Calculated properties

| compound | system | method | remark | result |
|---|---|---|---|---|
| amorphous mixed oxide of indium, gallium and zinc in the atomic proportions 2:1:3 | O atom (bonded to 2 In and 1 Ga; 3.87 Å from the defect) at interstitial H (charge +1; as a hydroxyl; nearest metals Zn at 2.3 Å, Zn at 2.3 Å, Zn at 2.7 Å, Zn at 2.7 Å and Ga at 2.8 Å) | HSE06 on r²SCAN geometries | such values missed their lab check; a learned potential made the glass | nuclear quadrupole coupling constant C_Q of ¹⁷O 5.70 MHz |
| Gd/Nb co-substituted Pca2₁ HfO$_2$ (Gd on 6.25% of cation sites, Nb on 6.25% of cation sites) | stress-free, one quasi-random Hf28Gd2Nb2O64 cell | HSE06 on r²SCAN+rVV10 geometries | not checked against measurements; 4f levels left out | computed VBM–CBM gap (counting any defect levels) 4.65 eV |
| Co(CO)3 adsorbed on Si-terminated CoSi2(111) precovered with 16.1 Si per nm² | 1.12 nm² cell | r²SCAN+rVV10//rev-vdW-DF2 | the same calculation in rev-vdW-DF2 missed its lab check on clean surfaces; an adsorbed state may be short-lived | change in adsorbate binding energy from the clean surface (positive = weakened, negative = strengthened) 0.53 eV |
| a regular Si-N bond near the interface of Si3N4 on the polar faces of GaN | 1.1 Å into the amorphous Si3N4 from interface 2, the N face, (000-1), of GaN against Si3N4, total charge 0, reaction: Si-N + H2 → Si-H + H-N | DFT-r2SCAN | one path at one site in one model; the bonds that change differ from those named; only H's modes are counted; not checked against measurements | zero-point energy correction to the forward activation energy, with hydrogen 0.054 eV; ZPE(TS) − ZPE(initial state), D isotope 0.038 eV; zero-point shift of the backward barrier, protium -0.093 eV; ΔE$_{ZPE}$,rev (D) -0.066 eV; reaction-energy shift from zero-point motion for ¹H 0.148 eV; ΔE$_{ZPE}$ (reaction, D) 0.104 eV |